Calculated properties

| formula | symmetry | case | theory | remark | defect formation energy [eV] |
|---|---|---|---|---|---|
| hafnium platinum sulfide (Hf3PtS8) | - | V_S^× center (site 2 of 4) in a sheet, 36 atoms per supercell, pure elements as reference | PET-OMat-S (machine-learned potential) | - | 2.42 |
| intermetallic WMoIrAg | Pmm2 | Mo_W^× center (next to 6 Ag, 2 Ir and 4 W), 32 atoms per supercell, pure elements as reference | r²SCAN | - | -0.31 |
| scandium osmium germanide (ScOsGe) | P-62m | V_Os^× center, 27 atoms per supercell, pure elements as reference | HSE | doubtful: it includes the strain energy of another functional's geometry | 1.48 |
| intermetallic BaMgAg | P4/nmm | V_Ag^× center, 24 atoms per supercell, pure elements as reference | LDA | doubtful: it includes the strain energy of another functional's geometry | 1.07 |
| intermetallic PtCu3Al3 | R3m | V_Al^× center (next to 6 Al and 6 Cu), 28 atoms per supercell, pure elements as reference | r²SCAN | - | 1.46 |
| calcium platinum gallium silicide (Ca2Pt7GaSi3) | I-4m2 | V_Pt^× center (site 2 of 4), 26 atoms per supercell, pure elements as reference | SCAN+rVV10 | doubtful: it includes the strain energy of another functional's geometry | 2.80 |
| intermetallic Yb3Pt4 | R-3 | V_Pt^× center (site 1 of 3), 28-site supercell, μ_Yb at the Yb-rich limit | PET-OMat-S (machine-learned potential) | - | -0.53 |
| intermetallic Zr2RuPd | P4/mmm | Ru_Zr^× center, 32 atoms per supercell, pure elements as reference | GGA-PBEsol | - | 1.15 |
| SnGe2N4 | Fd-3m | V_Sn^× center, 28 atoms per supercell, pure elements as reference | MACE-MPA-0 (machine-learned potential) | - | 5.47 |
| CaIn6Ga | P4/mmm | neutral B interstitial, 32-atom cell, from the pure elements | r²SCAN | - | 1.63 |
| SrPdZnGa2 | I-4m2 | neutral Sr vacancy, 25-atom cell, from the pure elements | r²SCAN | - | 3.31 |
| Mn2IrRhCo2Al2 | P-4m2 | Co_Al^× center, 32 atoms per supercell, pure elements as reference | r²SCAN | - | 1.70 |
| ScIn2GaO6 | Cm | neutral O interstitial, 30-atom cell, from the pure elements | GGA-PBEsol | - | 1.10 |
| Sn2Si5CGe6 | P1 | Si_Sn^× center (site 2 of 2), 28 atoms per supercell, pure elements as reference | N12 | doubtful: it includes the strain energy of another functional's geometry | -0.37 |
| intermetallic Ir2ZnGa | Fm-3m | V_Ir^× center, 32 atoms per supercell, pure elements as reference | LDA | doubtful: it includes the strain energy of another functional's geometry | 1.10 |
| Ga5AlPAs5 | Cm | V_As^× center (site 4 of 5), 36 atoms per supercell, pure elements as reference | PET-OMAD-S (machine-learned potential) | - | 2.87 |